- CaGe on Cd2SeTe(110): r2SCAN with HSE06 band edges (remark: this method failed its lab check) n-SBH -0.46 eV, p-SBH 1.56 eV
- Pd2Si(10-10) (P-62m)/AcH2(111) (Fm-3m) interface: r2SCAN+rVV10 work of separation (WoS) 2.12 J/m², minimum interfacial distance 1.76 angstrom, interfacial contact potential 2.43 eV